Formula & Space group & Case & Functional & Remark & Result \\
\hline
wurtzite ZnO & P63mc & Hf on Zn's site, charge +2 & r2SCAN meta-GGA & such values missed their lab check, which had only other elements & initial-state contribution to the Zn 2p XPS binding-energy shift from the pristine crystal, averaged over 9 atoms 3.3 Å from the defect centre 1.04 eV; initial-state chemical shift of the zinc 2p binding energy for one atom 3.4 Å from the centre of the defect, referenced to the perfect lattice 1.04 eV \\
InGaZnO4 & P2/m & Si on Ga's site next to Zn on Ga's site, Ga and Zn ordered in rows, charge 0 & r2SCAN meta-GGA & such values missed their lab check, which had only other elements & initial-state chemical shift of the zinc 2p binding energy for one atom 1.6 Å from the centre of the defect, referenced to the perfect lattice -0.08 eV; initial-state chemical shift of the zinc 2p binding energy for one atom 2.8 Å from the centre of the defect, referenced to the perfect lattice 0.04 eV; initial-state chemical shift of the zinc 2p binding energy for one atom 2.9 Å from the centre of the defect, referenced to the perfect lattice -0.21 eV; initial-state chemical shift of the gallium 2p binding energy for one atom 3.6 Å from the centre of the defect, referenced to the perfect lattice -0.20 eV; initial-state Zn 2p core-level binding-energy shift relative to the perfect crystal (single atom 4.3 Å from the defect center, lower value of the 2 inequivalent sites at that distance) -0.27 eV; initial-state Zn 2p core-level binding energy shift relative to the pristine crystal for an atom 4.3 Å from the defect center (higher value of 2 inequivalent site types at that distance) 0.28 eV \\